Simulation summary

monoclinic InNbO$_{4}$ in P2/c, #13, F$_{O}$, on the 4g position, fractional coordinates 0.24, 0.12, 0.6 by HSE06 (remark: further charges may be stable) -> transition level above valence band (+1/0) 4.06 eV, transition level below conduction band (+1/0) 0.81 eV
monoclinic Ba$_{3}$As$_{14}$ in P2$_{1}$/c, #14, Si$_{As}$, Wyck. 4e, frac. coords [0.34, 0.72, 0.72] by HSE06 -> transition level above valence band (+1/-1) 0.58 eV, transition level below conduction band (+1/-1) 1.18 eV